Calculated properties

Rb₂Cu₂STe (Amm2, No. 38), -1.5% [010] uniaxial strain | DD-RSH-CAM | calculated energy band gap: 3.4 eV
Y₆In₃O₂ (I4/mmm, No. 139), under biaxial strain of +2.4% in the (001) plane | WC | density of states within about 0.4 eV of the Fermi energy: 0.527 states/eV per atom
LaYFe₂CGe₂ (Cm, No. 8), +1% axial strain along [100] at fixed cross-section | PBEsol | density of states within about 0.2 eV of the Fermi energy: 0.539 states/eV per atom | energy relative to the unstrained structure: 1.117 meV/atom | axial stress under uniaxial loading (tensile positive): 2.320 GPa
XeF₄ (I4/m, No. 87), sheared by +3% between the [001] and [110] axes | HSE06+BSE | E_B of the lowest-lying direct exciton: 3.500 eV | lowest dipole-allowed exciton energy: 3.576 eV
MoPd₈ (I4/mmm, No. 139), +1.5% (001) biaxial strain, out-of-plane dimension fixed | MEAM (force field) | energy relative to the unstrained structure: 8.519 meV/atom | ⟨σ_∥⟩ (tension positive): 5.909 GPa
XeN2O4F2 (P-1) | r2SCAN+D3(BJ) | bulk modulus B: 11 GPa
Fe₂Ir₄Cu₃ (C2/m, No. 12) | PBEsol | density of states within about 0.2 eV of the Fermi energy: 0.920 states/eV per atom | spin polarization P close to the Fermi level: 17.41 % | largest atomic spin magnetic moment: 2.404 μB
NaCa₂BiO₅ (Immm, No. 71) | HSE06 | calculated direct band gap: 3.042 eV